First-principles data

intermediate of the gas-phase reaction Ru(EtCp)(dmpd) + Si(NH2)4 → Ru(EtCp)(NH2) + Si(NH2)3(CH(C(CH2)(CH3))2), singlet, with both the old and the new bonds; second reactant: a molecular model of an amino group; surface modeled: silicon nitride; dmpd: 2,4-dimethylpentadienyl | ωB97M-V//ωB97X-D3(BJ) (remark: not checked against measurements) | relative enthalpy at 298 K (vs. separated reactants): 101.9 kJ mol⁻¹
the reaction W(CH3)(CH)* → W(CH3)* + CH* on W(110) | r2SCAN+rVV10//rev-vdW-DF2 (remark: this method puts whole depositions too far uphill) | ΔEr (each adsorbed species calculated separately): 0.06 eV